Computed values

- H-terminated Si(100)-(2×1) (one H per dimer atom), recoil ejection of SiH from the surface, kick 50° from the outward normal at a random open azimuth to the whole SiH group, which has 3 Si-Si bonds to the surface and whose Si lies 1.39 Å below the highest atom, 1.18 nm² cell at 0 K: r2SCAN+rVV10 on r2SCAN geometries (remark: the same calculation in r2SCAN missed its lab check on differences between elements' cohesive energies) energy cost of removing a neutral SiH group with both fragment and surface held rigid 7.25 eV